Computed values

Compound & Space group & Case & measured & Method & Remark & Work function [eV] \\
\hline
(001) Pd₃Cu₂ surface & P4/mmm & film thickness 9.0 Å & - & HSEsol & - & 5.22 \\
(100) Hf₄RhPd surface & Cmmm & film thickness 9.2 Å & - & HSE06 & - & 3.93 \\
(010) Nb₃B₄ surface & Immm & film thickness 8.2 Å & Nb3B4 (Immm): work function 3.89 eV (298 K) & BEEF-vdW & - & 4.58 \\
(110) CoPtNi₂ surface & P4mm & film thickness 3.7 Å & - & PBEsol & - & 5.27 \\
(001) NaCl-type neptunium arsenide surface & - & film thickness 8.6 Å & - & PBEsol & - & 3.66 \\
(010) ordered Hf₀.₅Zr₀.₂₅Ti₀.₂₅N surface & C2/m & film thickness 6.3 Å & - & r2SCAN & - & 3.23 \\
(101̄0) LuCuIn surface & P6̄2m & film thickness 18.9 Å & - & PBEsol & - & 3.64 \\
(001) Ir₂NiO₆ surface & P4₂/mnm & film thickness 4.6 Å & - & PBEsol & doubtful & 5.13 \\
(001) BaAuGa₂ surface & Cmcm & film thickness 3.6 Å & - & r2SCAN & - & 3.64 \\
ScPtIn2 & Cmcm & (001) surface, 7.6 Å film & - & HSE06 & - & 3.91 \\
rhodium monoarsenide & - & (100)-oriented film, ~11 Å thick, outermost As replaced by P & - & LDA & - & 5.42 \\
(100) ZrNiGe surface & Pnma & film thickness 6.5 Å & - & GAM & - & 4.18 \\